WC gives orthorhombic Bi2GaAlO8 (#71) (remark: doubtful: it includes the strain energy of another functional's geometry) an E_f of -1.50 eV/atom.
PET-OMAD-S (machine-learned potential) predicts that orthorhombic CuInTlCl2Br2 (#63) has an E_f of -0.71 eV/atom.